largely disordered Ca3Mo on amorphous ZrO2 by r²SCAN (remark: a learned potential made the glass; this method failed its lab check) => effective work function 3.321 eV
NbCr2 on Ga2AsSb (001) by r²SCAN with HSE06 band edges (remark: this method failed its lab check) => electron barrier 0.20 eV, hole barrier 0.21 eV
Si→Ge substitution at the TiN(001)/Si(001) junction interface, 1.35×10¹⁴ cm⁻² by HSE06 (remark: an idealized interface; the same calculation in r2SCAN failed its lab check) => electron barrier 0.67 eV, hole barrier 0.48 eV
monolayer h-BN on Ca2N by r²SCAN+rVV10 with HSE06 band edges => electron barrier 1.937 eV, hole barrier 3.684 eV
monolayer In2Se3-tet stacked on monolayer WSe2 by HSE06 with r²SCAN's spin-orbit shift => calculated lower sheet's gap 1.720 eV, calculated upper sheet's gap 1.504 eV
Co2MnSi (110) on AgYTe2 (100) by r²SCAN+rVV10 => shortest distance across 2.55 Å, interface dipole -0.76 eV
P63/mmc SrAgP(10-12) on I-42d CdGeAs2(110) by r²SCAN+rVV10 with HSE06 band edges => valence offset (film less substrate) 0.23 eV, conduction offset (film less substrate) 0.71 eV
Ag (111) on top of C (110) (diamond structure) by r²SCAN+rVV10 => spacing 2.09 Å
GaP (100) grown on AlP (100), coincidence cell 2 by r²SCAN+rVV10 (remark: this method missed its lab check) => conduction offset (film less substrate) 0.50 eV
La impurity at the Ni site of the NiSi(100)/Si(111) heterointerface, 1.3×10¹⁴ cm⁻² by HSE06 (remark: another sort of site lies lower; an idealized interface; the same calculation in r2SCAN failed its lab check) => shift of the electron barrier (doped less clean) -0.09 eV
LaIr2 on GaN (000-1) by r²SCAN => interface energy 1.34 J/m²
LaScO3 (100) on WC (10-10) by r²SCAN+rVV10 (remark: an idealized interface; this method failed its lab check) => inverse interface capacitance with frozen ions 0.4 m²/F, added equivalent oxide thickness with frozen ions 0.2 Å